DFT results

Task: estimate the ωB97X-D3(BJ) result for the protonolysis reaction GeH₂I₂(g) + HI(g) → GeHI₃(g) + H₂(g).
Answer: Ge-I distance (new bond in the first product) 2.47 Å, Ge-I Mayer bond order (new bond in the first product) 1.08, Hirshfeld charge on the Ge in the first product 0.24 e, H-H distance (new bond in the second product) 0.76 Å and H-H Mayer bond order (new bond in the second product) 1.00

Q: What does ωB97X-D3(BJ) give for the transition state for gas-phase ligand exchange between TiI₄ and GeH₄ to give TiHI₃ and GeH₃I (singlet-state reaction)?
A: The Ge-I distance (forming bond) is 2.78 Å and the Ge-I Mayer bond order (forming bond) is 0.56.